formula & space group & case & theory & result \\
\hline
BaLi2GeSSe3 & P1 & - & SevenNet-l3i5+D3(BJ) (machine-learned potential) & lowest optical phonon frequency at Γ (imaginary shown as negative) 55.42 1/cm \\
V3In & P6_3/mmc & - & MACE-MPA-0 (machine-learned potential) & lowest optical phonon frequency at Γ (imaginary shown as negative) -41.77 1/cm \\
Na3PuO4 & Fmmm & (001) in-plane biaxial strain of +2.4% & PET-OMat-S (machine-learned potential) & lowest optical phonon frequency at Γ (imaginary shown as negative) 22.70 1/cm \\
U3Os2NiAl3 & P-62m & - & DFT (PBEsol) & lowest optical phonon frequency at Γ (imaginary shown as negative) 68.02 1/cm \\
InGaB2N4 & I-42m & - & DFT (PBEsol) & lowest optical phonon frequency at Γ (imaginary shown as negative) 204.8 1/cm; orientationally averaged electronic relative permittivity ε_r,∞ 6.326; isotropically averaged refractive index n(λ → ∞) 2.515 \\
TiPd2O6 & P-31m & - & MACE-MPA-0+D3(BJ) (machine-learned potential) & lowest optical phonon frequency at Γ (imaginary shown as negative) 168.4 1/cm \\
ScAuCd & P4/mmm & - & DFT (PBEsol) & lowest optical phonon frequency at Γ (imaginary shown as negative) 61.09 1/cm \\
Fe10MnCo & P-1 & - & PET-OMat-S (machine-learned potential) & lowest optical phonon frequency at Γ (imaginary shown as negative) 169.3 1/cm \\